DFT results

## CHCHCO* → CCHCO* + H* on Ru(0001)
r²SCAN+rVV10//rev-vdW-DF2 results
remark: not checked against measurements
surface reaction energy ΔE, each adsorbate in its own cell: -0.24 eV